| crystal | symmetry | case | method | remark | result |
|---|---|---|---|---|---|
| elemental sulfur | P3_221, No. 154 | - | r2SCAN+rVV10 and r2SCAN | - | strongest Raman line 482 cm-1; strongest Raman line percent of area 30; strongest Raman line efficiency 1100 ×10⁻⁹ per cm per sr; total Raman efficiency 3600 ×10⁻⁹ per cm per sr; mean electronic permittivity 5.49 |
| Sr2CoRuO6 | C2/m, No. 12 | - | r2SCAN+U | - | vibrational free energy (50 K) 58 meV/atom; vibrational free energy (100 K) 56 meV/atom; vibrational free energy (200 K) 45 meV/atom; vibrational free energy (298 K) 26 meV/atom; vibrational free energy (600 K) -69 meV/atom; vibrational free energy (1000 K) -253 meV/atom |
| Rb2NaMnO4 | P2_1/m, No. 11 | - | r2SCAN+U and HSE06 | - | highest polar longitudinal frequency 861 cm-1 |
| BaAl4O7 | C2/c, No. 15 | - | r²SCAN | - | percent change of axes for 1 percent of volume (a) 0.39; percent change of axes for 1 percent of volume (b) 0.31; percent change of axes for 1 percent of volume (c) 0.32 |
| defect chalcopyrite mercury gallium telluride | - | at T = 300 K | r2SCAN+rVV10 | - | frequency below which heat is carried (50%) 21 cm-1; frequency below which heat is carried (90%) 54 cm-1 |
| LaRu2Ge2 | I4/mmm, No. 139 | - | r²SCAN | - | plasma energy 4.0 eV; root mean square Fermi speed 0.55 ×10⁶ m/s; coupling weighted logarithmic mean phonon energy 15 meV; coupling weighted root mean square phonon energy 19 meV; lambda times mean square phonon energy 88 meV²; phonon energy below which half of lambda lies 13 meV |
| MnPdO4 | C2/m, No. 12 | at T = 600 K | r2SCAN+U+rVV10 | - | lattice thermal conductivity 49 W/(m K); isotopically pure lattice thermal conductivity 51 W/(m K); lattice thermal conductivity in 100 nm grains 31 W/(m K); lattice thermal diffusivity 14 mm²/s; isochoric heat capacity 3.45 MJ/(m³ K); heat capacity weighted anharmonic linewidth percent of frequency 0.69 |
| YB3O6 | Ibam | - | HSE06 | - | electronic permittivity 2.97; refractive index 1.72; birefringence 0.044; reflectance below the gap 0.071; electronic polarisability 9.27 Å³ per formula unit |
| ZnGaAlTe2Se2 | P1 | - | r2SCAN and r2SCAN+rVV10 | - | largest Pockels coefficient 4.93 pm/V; largest n3r 94.6 pm/V; largest n3r over the permittivity along the field 9.46 pm/V |
| Ba2YAlS5 | Cmc2_1, No. 36 | at T = 300 K | r2SCAN+rVV10 | - | lattice thermal conductivity (a) 4.9 W/(m K); lattice thermal conductivity (b) 1.5 W/(m K); lattice thermal conductivity (c) 2.1 W/(m K) |
| zirconium tritelluride | P2_1/m, No. 11 | - | r2SCAN + SOC | The undoped crystal's own electrons and holes change the coefficient by 10 μV/K or more up to 10²¹ per cm³ at 300 K, up to 10²¹ at 600 K and up to 10²¹ at 900 K, and the second set's often at heavier doping and lower temperature too. Those values, of which some even have their sign reversed, hang on the overlap, and on giving electrons and holes the same relaxation time. r2SCAN can close a real gap. HSE06 gives these bands no gap | undoped carriers of each sign (300 K) 1.1e+21 per cm³; undoped carriers of each sign (600 K) 1.2e+21 per cm³; undoped carriers of each sign (900 K) 1.2e+21 per cm³ |
| LaInTeO6 | P-31c, No. 163 | mobile holes (h⁺) | HSE06 + SOC | The holes are so heavy that they may hop rather than move in bands, which the calculation assumes | Seebeck coefficient at 600 K (doping 1e+18 per cm³) 847 μV/K; Seebeck coefficient at 600 K (doping 1e+19 per cm³) 649 μV/K; Seebeck coefficient at 600 K (doping 1e+20 per cm³) 450 μV/K; Seebeck coefficient at 600 K (doping 1e+21 per cm³) 253 μV/K |
| MgCdZn2Te4 | I-42m | electrons | HSE06 + SOC | - | Seebeck coefficient at 600 K (doping 1e+18 per cm³) -333 μV/K; Seebeck coefficient at 600 K (doping 1e+19 per cm³) -155 μV/K; Seebeck coefficient at 600 K (doping 1e+20 per cm³) -79 μV/K |
| Sr2GaSiP | P2_1/m, No. 11 | at T = 300 K | r2SCAN+rVV10 | - | lattice thermal conductivity 3.1 W/(m K); isotopically pure lattice thermal conductivity 3.1 W/(m K); lattice thermal conductivity in 100 nm grains 2.1 W/(m K); lattice thermal diffusivity 2.2 mm²/s; isochoric heat capacity 1.40 MJ/(m³ K); heat capacity weighted anharmonic linewidth percent of frequency 1.4 |
| LuPdAs | P-62m, No. 189 | conduction-band electrons | r2SCAN + SOC | The undoped crystal's own electrons and holes change the coefficient by 10 μV/K or more up to 10²⁰ per cm³ at 300 K, up to 10²¹ at 600 K and up to 10²¹ at 900 K, and the second set's often at heavier doping and lower temperature too. Those values hang on the overlap, and on giving electrons and holes the same relaxation time. r2SCAN can close a real gap. HSE06 gives these bands no gap | Seebeck coefficient at 900 K (doping 1e+18 per cm³) -3 μV/K; Seebeck coefficient at 900 K (doping 1e+19 per cm³) -3 μV/K; Seebeck coefficient at 900 K (doping 1e+20 per cm³) -9 μV/K; Seebeck coefficient at 900 K (doping 1e+21 per cm³) -49 μV/K |
| MgGeF4 | C2 | at 300 K | r2SCAN+rVV10 | - | frequency below which heat is carried (50%) 40 cm-1; frequency below which heat is carried (90%) 171 cm-1 |